Computed values

formula & symmetry & method & remark & energy of mixing from ZnSnO3 and CdSnO3 in the R3c structure [meV/atom] \\
\hline
Sn$_2$CdZnO$_6$ & R3, no. 146 & WC & doubtful: it includes the strain energy of another functional's geometry & 12.96 \\